DFT results

Within r²SCAN, the (1 1 0) face of BeCdP4Si2 in #82 (top layer P, then BeSi, from the bulk band edges) is found to have an ionization energy of 5.8 eV.

The (11-21) face of CdCuPr in #189 (top layer 2 Cu, then 2 Pr) was studied in r²SCAN, where its E_vac − E_F equals 3.2 eV.

Within HSE06, a sulfur atom occupying a chlorine lattice site (S_Cl) in AcCl3 in #176 (remark: further charges may be stable) is found to have an E(+/3+) - E_VBM of 1.01 eV, an E_CBM - E(+/3+) of 5.36 eV, an E(0/+) - E_VBM of 1.96 eV, an E_CBM - E(0/+) of 4.41 eV, an E(-/0) - E_VBM of 2.52 eV and an E_CBM - E(-/0) of 3.85 eV.

The (0 0 1) face of MgO12V3Y4 in #2 (top layer 1.5 O (out of 2 O), then MgV, from the bulk band edges) was studied in HSE06, where its electron affinity (EA) equals 2.9 eV.

Within r²SCAN+rVV10, the (0001) face of Mo3S8W in #187 (top layer S, then Mo, S, S and W, from the bulk band edges) is found to have an ionization energy of 5.4 eV.

Within r²SCAN+rVV10, the (10-11) face of BaCa2Te3 in #164 (top layer half a plane of Ba, then Te) is found to have a theoretical surface bandgap E_g of 1.73 eV.

The (001) surface of ZnFeAlO4 in Imma (ending in half a plane of Al2O4 over Zn) was studied in r²SCAN+U, where its vertical relaxation of surface aluminum (negative towards the centre of the slab) equals -0.71 angstrom.

The (11-1) surface of MgH4C4O6 in C2/c (ending in MgH over 2 O, from the bulk band edges) was studied in HSE06, where its electron affinity (EA) equals 1.7 eV.

Within r²SCAN+rVV10, the (0 1 0) face of LaTe3 in #63 (top layer 2 Te, then La) is found to have a cleavage energy of 22.2 meV/Å² and an average surface stress (f_xx + f_yy)/2 (positive in tension) of 0.0 N/m.

Within r²SCAN, the (0001) face of Pt2RhSc4Zn in #166 (top layer half a plane of Zn, then Sc) is found to have a surface energy γ of 1.4 J/m^2.

A neodymium atom occupying a strontium lattice site (Nd_Sr) in scheelite O4SrW was studied in r²SCAN with HSE06 band edges (remark: further charges may be stable), where its N_unpaired (excluding 4f, q = +1) equals 0.00 and its N_unpaired (excluding 4f, q = 0) equals 1.

A fluorine atom occupying a selenium lattice site (F_Se) in AsIn3Se6 in #2 (Wyckoff 2i, at 0.26 0.95 0.09 in direct coordinates) was studied in r²SCAN+rVV10 with HSE06 band edges, where its zero-phonon line energy E_ZPL for capture of an electron by the defect with charge 0 equals 0.85 eV, its relaxation energy for electron capture in charge state 0 equals 0.58 eV, its average phonon energy for electron capture in charge state 0 equals 17 meV, its lower-bound Huang-Rhys factor for capture of an electron by the defect with charge 0 equals 35.3 and its classical electron capture barrier for charge state 0 equals 0.03 eV.

A hafnium interstitial (Hf_i) in Hf2N2S in #71 (at the chemical potential limit most favorable to the defect) was studied in r²SCAN with HSE06 band edges (remark: further charges may be stable), where its E_form (E_F at midgap) equals 1.58 eV.

Within r²SCAN+rVV10, the (1 0 1) face of BiOS in #139 (top layer Bi, then O, from the bulk band edges) is found to have an electron affinity (EA) of 3.6 eV.

Within r²SCAN, a random substitutional alloy of Sc0.25Ta0.75CoGe in #62 is found to have an average volume per atom of 14 Å^3/atom.

Antisite silver on the tantalum sublattice (Ag_Ta) in Ag2O11Ta4 in #167 (Wyckoff site 6b, x = 0, y = 0, z = 0, at equilibrium with the host's decomposition phases) was studied in r²SCAN with HSE06 band edges (remark: further charges may be stable), where its formation energy at the VBM for charge state -3 equals 8.17 eV and its formation energy at the VBM for charge state -4 equals 10.30 eV.

Within r²SCAN+rVV10, the (1 0 1) face of P4S12V3 in #5 (top layer 2 P, then 2 S) is found to have an average surface stress (f_xx + f_yy)/2 (positive in tension) of 0.6 N/m.

Within r²SCAN, the (1 1 0) face of Dy2InPd2 in #127 (top layer half a plane of In, then Dy) is found to have an E_vac − E_F of 3.9 eV.

The vacancy–lanthanum complex (V_Al–La_Al) in alpha-Al2O3 was studied in HSE06 (remark: La_Al–v_Al(+2) can rearrange into a lower defect; the host may rearrange around La_Al–v_Al(+2); La_Al–v_Al can rearrange into a lower defect; shallow levels aren't counted), where its most positive stable charge state equals 2 e.

Within r²SCAN+rVV10, the (1 1 0) face of IP21Rb4 in #63 (top layer half a plane of P, then I) is found to have a surface energy γ of 0.2 J/m^2.

The (10-10) surface of EuAu3(CN)6·3H2O in P63/mcm (ending in half a plane of Au over 2 H) was studied in r²SCAN+rVV10, where its surface energy γ equals 0.3 J/m^2.

A dilute Si solute in TiTaN2 in P4/mmm was studied in r²SCAN (remark: it replaces Ta), where its heat of solution ΔH_sol at the solubility limit equals 1.64 eV and its solute relaxation volume equals -5.7 Å³ per solute atom.

The (0 0 1) face of BaIrSn3 in #107 (top layer half a plane of Ba, then Ir) was studied in r²SCAN, where its E_vac − E_F equals 1.9 eV.

Within r²SCAN, the (111) surface of Mn2FeGe in F-43m (ending in Mn over Ge and, on the other side, ending in Mn over Fe) is found to have a surface energy averaged over both terminations of 1.70 J/m^2 and a half the trace of the mean surface stress tensor (tensile positive) of 1.1 N/m.